First-principles data

compound; case; method; maximum Cl–Ga–Cl valence angle [°]
gaseous GaCl3(CO)⁺; doublet, cation of: carbonyltrichlorogallium; ωB97X-D3(BJ); 133